Q: What does DFT (r2SCAN) give for HfTiZn2 in P4/mmm?
A: The electron occupation of the 5d subshell per hafnium atom is 3.6, the occupied Hf 5d band centre relative to EF is -1.92 eV, the electron occupation of the 3d subshell per titanium atom is 3.2, the occupied Ti 3d band centre relative to EF is -1.42 eV, the electron occupation of the 3d subshell per zinc atom is 9.9 and the occupied Zn 3d band centre relative to EF is -7.37 eV.

Task: estimate the DFT (r2SCAN) result for tungsten nickel antimonide (WNi6Sb) in No. 25.
Answer: principal component of the electric field gradient at the tungsten site 10.2 ×10²¹ V/m², W quadrupolar asymmetry parameter ηQ 0.04, principal component of the electric field gradient at the antimony site 1.38 ×10²¹ V/m², Sb quadrupolar asymmetry parameter ηQ 0.95, Sb NQCC (absolute value) 18.2 MHz and frequency of the uppermost Sb NQR line 4.85 MHz

Task: estimate the DFT (r2SCAN) result for the Ba-Sr compound Ba17Sr12 in No. 160.
Answer: enthalpy of formation 0.01 eV atom⁻¹

Q: What does r2SCAN+rVV10 shifted to the HSE06 gap give for thallium cerium silver telluride (Tl2CeAg2Te4) in No. 12?
A: The long-wavelength refractive index is 3.42, the electronic part of the relative permittivity (εel) is 11.7, the refractive index at a wavelength of 589 nm is 3.60, the long-wavelength refractive-index anisotropy is 0.238, the double refraction for 589 nm light is 0.209 and the energy at which direct absorption first reaches 1 per micrometre is 1.19 eV.

Task: estimate the r2SCAN+rVV10 result for potassium strontium tin chloride (K2SrSnCl6) in No. 146.
Answer: Sn–Cl nearest-neighbor distance 2.82 Å, Sr–Cl nearest-neighbor distance 2.87 Å and K–Cl nearest-neighbor distance 3.07 Å

Q: What does DFT (r2SCAN) give for Ba2NiZn4 in I4/mmm?
A: The volume is 27.0 Å^3/atom.

Task: estimate the r2SCAN+rVV10 result for Au2TeSe in No. 8.
Answer: Fermi-level DOS projected onto Au 5d orbitals (per eV per Au atom) 0.063, Fermi-level DOS projected onto Te 5s orbitals (per eV per Te atom) 0.007, Fermi-level DOS projected onto Te 5p orbitals (per eV per Te atom) 0.25 and Fermi-level DOS projected onto Se 4p orbitals (per eV per Se atom) 0.19

Task: estimate the r2SCAN+rVV10 shifted to the HSE06 gap result for potassium mercury platinum chloride (K2Hg2PtCl8) in No. 12.
Answer: index of refraction at 589 nm for light polarized 16° from the c-axis 1.87, nb(589 nm) 1.87 and n (λ = 589 nm, E at 34° to a) 2.07